Formula & Space group & System & Method & Remark & Isotropic ²⁹Si hyperfine coupling a [MHz] & Axial ²⁹Si hyperfine coupling b (A∥ = a + 2b) [MHz] \\
\hline
4H-SiC & - & vanadium substituting for Si next to Be substituting for Si, 4H polytype, charge 0, spin 1/2, on the hexagonal site of Si and the quasi-cubic site of Si, about C1 symmetry, nucleus: Si with 4 C at 1.86 to 1.90 Å, 1.86 Å from the atom with the most spin, the highest in isotropic coupling's size of 3 such & DFT-HSE06 & the isotropic part lacks core polarization & 27.7 & -1.33 \\
Si & - & interstitial Re atom, charge 0, spin 1/2, about D2 symmetry, nucleus: Si with 4 Si at 2.35 to 2.36 Å, 4.5 Å from the atom with the most spin, mean of 4 alike, the higher in axial coupling's size of 2 such & PBEsol on HSE06 geometries & not a gapped ground state in this method; the isotropic part lacks core polarization & -17.1 & -0.36 \\
zinc-blende SiGe & F-43m, no. 216 & Au substituting for Si, an ordered alloy, charge +1, spin 1, about C1 symmetry, nucleus: Si with 4 Ge at 2.38 to 2.40 Å, 3.99 Å from the atom with the most spin & r2SCAN on HSE06 geometries & the ground state is unsure; the isotropic part lacks core polarization & -7.17 & -2.20 \\
quartz (SiO2) & P3221, no. 154 & Ge-Ga pair (Ge_Si–Ga_Si), charge 0, spin 1/2, about C1 symmetry, nucleus: Si with 4 O at 1.60 to 1.62 Å, 3.97 Å from the atom with the most spin & r2SCAN on HSE06 geometries & HSE06, which gave the structure, may spread the hole too far; the isotropic part lacks core polarization & 6.51 & -0.47 \\